Computed values

Compound & Symmetry & Method & Remark & E_form [eV per atom] \\
\hline
GdRhAgIn3 & Pmma & PBE+U & - & -0.37 \\
WNb2VO8 & Pm & r2SCAN & doubtful: it includes the strain energy of another functional's geometry & -2.57 \\
Ga3PSb2 & Imm2 & LDA & - & -0.19 \\
lutetium orthotantalate & P-4m2 & PBEsol & doubtful: it includes the strain energy of another functional's geometry & -3.18 \\
NiCoCu4Al6 & P2/m & PBEsol & - & -0.26 \\
BST 50/50 & Amm2 & SevenNet-l3i5 (machine-learned potential) & - & -3.11 \\
PtRu2GaAl2 & Cmmm & PBE & - & -0.72 \\
dimolybdenum pentoxide & Cmmm & rev-vdW-DF2 & - & -2.11 \\